DFT results

With PBEsol on HSE06 geometries, we obtain for In on Ga's site next to a vacancy of N in wurtzite GaN [P63mc] (charge +2, spin 1/2, about Cs symmetry, nucleus: Ga with 4 N at 1.92 to 1.95 Å, 3.22 Å from the atom with the most spin) a nuclear quadrupole coupling constant (NQCC) of gallium-69 of 8.91 MHz and a net spin within the atom's Voronoi cell of 0.003 electrons.
With DD-PBE0 on HSE06 geometries, we obtain for the tin–beryllium complex (Sn_Ga–Be_Ga) in monoclinic Ga2O3 (charge +1, spin 1/2, on the Ga site with 4 O at a mean 1.84 Å and the Ga site with 6 O at a mean 2.00 Å, about Cs symmetry, nucleus: Ga with 4 O at 1.83 to 1.88 Å, 3.36 Å from the atom with the most spin, mean of 2 alike) a nuclear quadrupole coupling constant (NQCC) of gallium-69 of 21.3 MHz and a net spin within the atom's Voronoi cell of 0.000 electrons.